Simulation summary

Crystal; Space group; Case; Method; Remark; Result
amorphous 4:2:3 indium-gallium-zinc oxide; -; "Zn atom (bonded to 4 O; 2.78 Å from the defect) at interstitial H (charge -1; as a hydroxyl; nearest metals In at 2.6 Å, In at 2.8 Å, Zn at 2.8 Å, In at 2.9 Å and Zn at 3.0 Å)"; HSE06 on r²SCAN geometries; "such values missed their lab check; a learned potential made the glass; it may ionize in a larger cell; metals trap two of the electrons, and in HSE06 such forms are almost never as stable as charge +1; the sign means little, as η is near 1"; nuclear quadrupole coupling constant C_Q of ⁶⁷Zn 20.1 MHz
monoclinic HfO2; No. 14; interstitial Fe atom, charge +2, spin 2, about Ci symmetry, nucleus: Hf with 7 O at 2.04 to 2.24 Å and 1 Fe at 2.54 Å, 2.54 Å from the atom with the most spin, mean of 2 alike; DFT-HSE06; "hardly checked against measurements for such a metal; the isotropic part lacks core polarization"; "¹⁷⁷Hf principal hyperfine coupling constant (smallest in magnitude) -3.78 MHz; intermediate-magnitude principal value of the ¹⁷⁷Hf hyperfine tensor -3.87 MHz; largest-magnitude principal value of the ¹⁷⁷Hf hyperfine tensor -4.53 MHz"
the first intermediate in the aqueous cleavage of the Ti-O bond of Ti(OH)3-OTi(OH)3 (a cluster model of TiO2) by H3PO4; -; "3 further explicit waters, etchant at 1 mol/L, a path on which the metal first binds the new group; at this point: with the bond whole and a new group other than water on the metal"; ωB97M-V/SMD//B3LYP-D4; -; "bond order (Wiberg) of the Ti–O linkage to the departing fragment 0.70; q_IAO(central Ti) 1.44 e; net atomic charge of the leaving O from IAO population analysis -0.76 e"
a-SiO2 with a surface OH coverage of 4.1 per nm²; -; "reaction [C11H19O2]* + HfCp(NMe2)3 → NMe2* + [C11H19O2]Hf(C5H5)(NMe2)2 (HfCp(NMe2)3 = (cyclopentadienyl)tris(dimethylamido)hafnium) at a full inhibitor layer of 2,2,6,6-tetramethyl-3,5-heptanedione (enol) (bound by Hthd + OH* → C11H19O2* + H2O; 1.4 per nm²), lateral cell area: 1.45 nm²"; r²SCAN+rVV10; "not checked against measurements; from a constrained structure, not a true saddle; one patch of a glass that a learned potential made; the reference layer relaxed to a lower form; the slab has a lower form"; "ΔE_TS (vs. separated reactants) 3.33 eV; transition-state energy relative to the adsorbed state 4.22 eV"
wurtzite ZnO; P63mc; Hf on Zn's site, charge +2, no free-carrier scattering, averaged over directions; PBEsol (partly with r²SCAN force constants) + T-matrix and Boltzmann transport; "the same calculation in r2SCAN missed its lab check on dopants that give free carriers; the defect's scattering is probably a little low; the change in the bonds probably reaches beyond the atoms calculated"; "concentration of defects at which the phonon thermal conductivity at 300 K falls by 10% 7e+18 cm⁻³; concentration of defects at which the phonon thermal conductivity at 300 K falls by 50% 1.2e+20 cm⁻³"
gas-phase reaction TaHF4 → TaHF3 + F; -; -; ωB97M-V//PBE0-D3(BJ); -; "bond dissociation enthalpy, ΔH_298 578.8 kJ mol⁻¹; reaction free energy at 298 K and 1 bar 534 kJ mol⁻¹; reaction free energy at 500 K and 1 bar 502 kJ mol⁻¹; reaction free energy at 700 K and 1 bar 471 kJ mol⁻¹"
amorphous 1:1:4 indium-gallium-zinc oxide; -; "O atom (bonded to 1 In and 3 Zn; 3.92 Å from the defect) at an O vacancy holding two H (charge +2; as one H on metal and a hydroxyl; the missing O was bonded to 1 Ga and 2 Zn; nearest metals Ga at 1.8 Å, Zn at 1.9 Å, Zn at 2.9 Å, Ga at 3.3 Å and Zn at 3.4 Å)"; LAK on r²SCAN geometries; "such values missed their lab check; a learned potential made the glass"; ¹⁷O QCC (C_Q) -2.84 MHz
the Σ3 (110) twist grain boundary in L12 Al3Sc; -; -; DFT-r2SCAN; not checked against measurements; "grain boundary formation energy 1.082 J m⁻²; interface excess volume per area 0.46 Å"